{"compound": "Ag-Co-Al compound AgCoAl", "space_group": "I4mm, No. 107", "system": "(100) face, 8.7 Å film", "method": "PET-OMat-S (machine-learned potential)", "specific surface energy [J m-2]": 1.43}
{"compound": "ordered W0.5Mo0.5N", "space_group": "P3m1, No. 156", "system": "(11-20) face, 5.6 Å film", "method": "SevenNet-l3i5 (machine-learned potential)", "specific surface energy [J m-2]": 1.92}
{"compound": "Cu-In compound CuIn2", "space_group": "C2/m, No. 12", "system": "(010) face, 5.3 Å film", "method": "PBE", "specific surface energy [J m-2]": 0.46}
{"compound": "Si2CGe", "space_group": "P3m1, No. 156", "system": "(11-20) face, 6.8 Å film", "method": "PBEsol", "specific surface energy [J m-2]": 0.46}
{"compound": "K2NiF4-type MnSr2O4", "system": "(001) face, 6.3 Å film", "method": "MACE-MPA-0 (machine-learned potential)", "remark": "not the ground state", "specific surface energy [J m-2]": 0.53}
{"compound": "Zn2Al5", "space_group": "C2/m", "system": "(100) surface, 9.4 Å film", "method": "rev-vdW-DF2", "remark": "doubtful: it includes the strain energy of another functional's geometry", "specific surface energy [J m-2]": 0.98}
{"compound": "ordered SnS0.5Te0.5", "space_group": "Cm, No. 8", "system": "(010) face, 8.5 Å film", "method": "PBEsol", "specific surface energy [J m-2]": 0.29}
{"compound": "ordered Mg0.5Zn0.5O", "space_group": "Cm, No. 8", "system": "(010) face, 6.6 Å film", "method": "PET-MAD-S 1.6 (machine-learned potential)", "specific surface energy [J m-2]": 1.35}
{"compound": "GeSiCSn", "space_group": "P3m1", "system": "(11-20) surface, 5.6 Å film", "method": "PBE+D3(BJ)", "remark": "doubtful: it includes the strain energy of another functional's geometry", "specific surface energy [J m-2]": 1.16}
{"compound": "ThCr2Si2-type SrCo2P2", "space_group": "I4/mmm", "system": "(101) surface, 7.1 Å film", "method": "PBEsol", "specific surface energy [J m-2]": 1.28}
{"compound": "AgCu2Al3O6", "space_group": "C2/m", "system": "(100) surface, 19.4 Å film", "method": "MACE-MPA-0 (machine-learned potential)", "specific surface energy [J m-2]": 2.28}
{"compound": "tetragonal InTlSe2", "space_group": "I4/mcm, No. 140", "system": "(101) face, 7.8 Å film", "method": "PBE", "remark": "doubtful: it includes the strain energy of another functional's geometry", "specific surface energy [J m-2]": 0.37}